Calculated properties

Within G0W0@HSE06 with spin-orbit coupling, BaPbGe (No. 10) (start: HSE06) is found to have an energy margin of the class assignment at the G0W0 level of 0.16 eV, an E_inv (G0W0, negative for inverted bands) of -2.40 eV and a lasting inversion energy E_inv at the G_0W_0 level of -0.16 eV.
ScNiAs (No. 62) (start: HSE06) was studied in G0W0@HSE06 with spin-orbit coupling, where its energy margin of the class assignment at the G0W0 level equals 0.94 eV, its E_inv (G0W0, negative for inverted bands) equals -1.48 eV and its lasting inversion energy E_inv at the G_0W_0 level equals -0.94 eV.
NaHgAs (Pnma) (start: HSE06) was studied in G0W0@HSE06 with spin-orbit coupling, where its energy margin of the class assignment at the G0W0 level equals 0.80 eV, its E_inv (G0W0, negative for inverted bands) equals -0.80 eV and its lasting inversion energy E_inv at the G_0W_0 level equals -0.80 eV.
InGeTe (No. 166) (start: HSE06) was studied in G0W0@HSE06 with spin-orbit coupling, where its energy margin of the class assignment at the G0W0 level equals 0.04 eV, its E_inv (G0W0, negative for inverted bands) equals 0.04 eV and its lasting inversion energy E_inv at the G_0W_0 level equals 0.04 eV.
NaZnBi (F-43m) (start: HSE06) was studied in G0W0@HSE06 with spin-orbit coupling, where its energy margin of the class assignment at the G0W0 level equals 1.40 eV, its E_inv (G0W0, negative for inverted bands) equals -1.40 eV and its lasting inversion energy E_inv at the G_0W_0 level equals -1.40 eV.
SrAuSb (No. 216) (start: HSE06) was studied in G0W0@HSE06 with spin-orbit coupling, where its energy margin of the class assignment at the G0W0 level equals 0.76 eV, its E_inv (G0W0, negative for inverted bands) equals -0.91 eV and its lasting inversion energy E_inv at the G_0W_0 level equals -0.76 eV.
Within G0W0@HSE06 with spin-orbit coupling, SrCaAu2As2 (No. 194) is found to have an energy margin of the class assignment at the G0W0 level of 0.02 eV.
HgSnAs2 (No. 122) (start: HSE06) was studied in G0W0@HSE06 with spin-orbit coupling, where its energy margin of the class assignment at the G0W0 level equals 0.12 eV, its E_inv (G0W0, negative for inverted bands) equals -0.84 eV and its lasting inversion energy E_inv at the G_0W_0 level equals -0.12 eV.